We ran HSE06 ΔSCF on r2SCAN+rVV10 geometries on a C atom (in C4H11O2Si; bonded to 2 H and 2 C) of the adsorbed product of the step O-Si(nPr)(OMe)2* + H2O → O-Si(nPr)(OH)(OMe)* + MeOH (earlier: Si(nPr)(OMe)3 binds at O-H and loses OMe as MeOH) on (101)-oriented α-cristobalite SiO2 with a single-silanol surface concentration of 4.9 × 10¹⁴ cm⁻² (coverage 0.61 per nm²) (remark: not checked against measurements; the product may have lower forms) and found that its core-level C 1s binding-energy shift (relative to C bonded to 2 H and 2 C in gaseous Si(nPr)(OMe)3) is -0.18 eV. We ran r2SCAN ΔSCF on r2SCAN+rVV10 geometries on a C atom (in C2H7N, which has no bond to the surface; bonded to 3 H and N; one of 2 alike) of reacted Hf(NMe2)4 (split into C6H18HfN3 (on Hf and O) and C2H7N (with H from the slab, with no bond to the surface)) on hydroxyl-covered monoclinic HfO2(-111) with OH densities of 2.3 nm⁻² (terminal) and 2.3 nm⁻² (bridging) (coverage 0.76 per nm²) (remark: not checked against measurements; other products may be lower) and found that its C 1s CLS vs. the C site with one N and 3 H as bonded neighbours in gas-phase TDMAHf is -0.07 eV, its ΔBE_initial(C 1s) relative to C bound to 3 H and N in gas-phase TDMAHf is 0.66 eV and its ΔBE_final-state(C 1s) vs. C bonded to 3 H and N in Hf(NMe2)4(g) is -0.73 eV. We ran r2SCAN ΔSCF on C on O's site next to interstitial H in α-Al2O3 [R-3c] (charge +3, atom: C with 1 H at 1.06 Å, 2 O at 1.47 to 1.51 Å and 2 Al at 2.14 to 2.25 Å, part of the defect) (remark: such values missed their lab check; less sure, as charge may have moved towards the hole) and found that its C 1s XPS chemical shift vs. C on the Al site (q = +1) is -3.27 eV and its core-hole screening contribution to the C 1s binding-energy shift with respect to substitutional C_Al with charge +1 is -0.30 eV. When a C atom (bonded to 3 H and C; one of 4 alike) of intact adsorbed SiH3(NiPr2) on Ru(0001)-p(2×2)-O (θ = 1/4, hcp sites) (coverage 0.99 per nm²) is calculated with PBEsol ΔSCF on r2SCAN+rVV10 geometries (remark: not checked against measurements; at best metastable, as a reacted form is lower; the hole is probably overscreened in this small cell), the binding-energy shift ΔEB of the C 1s level from that of C bound to 3 H and one C in gaseous SiH3(NiPr2) after addition of the adsorbate-free surface's work function φ is -0.74 eV. We ran r2SCAN ΔSCF on r2SCAN+rVV10 geometries on a C atom (in CH3; bonded to 3 H, and to Si of the surface) of reacted InMe3 (split into C2H6FIn (with F from the slab, with no bond to the surface) and CH3 (on Si)) on F/Si(100)-(2×1) (1 ML, one F per dimer atom) (coverage 0.85 per nm²) (remark: not checked against measurements; other products may be lower) and found that its C 1s CLS (ref.: C bonded to 3 H and In in InMe3 gas) is 0.74 eV, its initial-state part of the C 1s shift (relative to C bonded to 3 H and In in gaseous InMe3) is 2.20 eV and its final-state (screening) part of the C 1s shift (relative to C bonded to 3 H and In in gaseous InMe3) is -1.46 eV.